Computed values

tetragonal Ta₄N₅ (I4/m) by r2SCAN meta-GGA => enthalpy of formation -1.27 eV/atom
monoclinic Ti₉O₁₇ (C2/m) by r2SCAN meta-GGA (remark: the magnetic order is undecided) => magnetic moment 0.01 μB/atom
monoclinic Al₂BaC₂ (P2₁/m) by r2SCAN meta-GGA => crystal density 4.38 g/cm^3, energy relative to competing phases 42 meV per atom, cohesive energy 5.07 eV/atom
hexagonal Cu₂SiO₃ (P6₃/mmc), (0001)-oriented surface by r2SCAN meta-GGA (remark: may be polar) => surface energy per unit area 1.43 J/m²